Simulation summary

formula  symmetry  system  theory  remark  formation energy from the elements [eV/atom]
ScNi4In  Cmmm  -  r²SCAN  -  -0.25
NaLiAgAs  F-43m  -  HSE06  doubtful: it includes the strain energy of another functional's geometry  -0.42
MgAg2GeS4  P-42m  -  PET-OMat-S (machine-learned potential)  -  -0.52
Ca2PdZn2  Immm  -  r²SCAN  -  -0.48
K2MgSiS4  I-42m  -  LDA  doubtful: it includes the strain energy of another functional's geometry  -1.28
K2NaIrF6  Fm-3m  -  PET-MAD-S 1.6 (machine-learned potential)  -  -2.55
HfMgB4  P6/mmm  (1+1) SL  OFR2  -  -0.58
Cd2Sn2As2PSb  C2  -  MS2  doubtful: it includes the strain energy of another functional's geometry  -0.06
Au2InGaSe4  I-42m  -  optB88-vdW  -  -0.26
Ge8S3SeTe4  R-3m  -  PET-OMat-S (machine-learned potential)  -  -0.11
TaVPd2Al2  P-4m2  -  vdW-DF-C09  -  -0.14
Mg3TiIr4  P4/mmm  -  PBEsol  -  -0.49